DFT results

## Ga4Se3S in Imm2, neutral Ga vacancy (site 1 of 4), 32-atom cell
PBE+D3(BJ) results
avg. 1NN radial relaxation around the defect (+ outward, − inward): -0.267 Å
maximum host-atom displacement Δr_max: 1.345 Å

## Heusler LiAg2In in Fm-3m, (110) surface, 4.7 Å film
DFT (PBE) results
work function Φ: 3.70 eV

## Ca4 Se1 Te3 in Pm-3m
DFT-LDA results
enthalpy of formation: -1.81 eV/atom

## Mg1 O2 Zn1 in R3m, (11-20) slab, 8.1 Å film
DFT (PBEsol) results
ionization potential: 5.49 eV

## S1 Sb2 Te2 in R3m, neutral sulfur on the antimony site (SSb) (3-fold site), 35-atom cell, from the pure elements
PET-OMat-S+D3(BJ) (machine-learned potential) results
formation energy: 1.36 eV

## L12 PtNi3
EAM (force field) results
bulk modulus B: 211 GPa

## Ga in Cmce, (010) surface, 11.7 Å film
PET-MAD-S 1.6 (machine-learned potential) results
γ_surf: 1.02 J/m^2
experimental value: Ga (Cmce): mean surface energy = 0.767 J/m² (283 to 293 K)

## Br4 Tl1 Y1 in Cmmm, (010) slab, 5.2 Å film
DFT (PBE) results
remark: doubtful: it includes the strain energy of another functional's geometry
γ_surf: 0.03 J/m^2